Calculated properties

DFT-HSE06 predicts that V<sub>4</sub>Mo<sub>2</sub>N<sub>3</sub> [C2, No. 5] has a cell volume per atom of 10.7 Å³/atom.
DFT-r2SCAN predicts that LuGeS [P4/nmm] has a cell volume per atom of 19.7 Å³/atom.
rVV10 predicts that Hg<sub>3</sub>ZnSe<sub>2</sub>Te<sub>2</sub> [R3m, No. 160] has a cell volume per atom of 32.4 Å³/atom.
optB88-vdW predicts that SnGe<sub>3</sub>O<sub>8</sub> [Immm, No. 71] has a cell volume per atom of 10.4 Å³/atom.
DFT-PBEsol gives CaPtSi2 [P63/mmc] a cell volume per atom of 17.8 Å³/atom.
DFT-PBEsol predicts that Ti4PtCu [P4/mmm] has a cell volume per atom of 15.3 Å³/atom.
HISS+SOC gives In2GeS [I-42d] a cell volume per atom of 27.2 Å³/atom.
DFT-r2SCAN predicts that CaFe<sub>2</sub>Si<sub>2</sub> [I4/mmm, No. 139] has a cell volume per atom of 15.6 Å³/atom.